{"formula": "Hf4AsN4Te", "sg": "Cmmm", "xc": "r²SCAN", "magnetic moment per atom [μB per atom]": 0.00}
{"formula": "V-Co-Ni-Cu compound V4CoNi3Cu4", "sg": "P2/m", "xc": "r²SCAN", "magnetic moment per atom [μB per atom]": 0.00}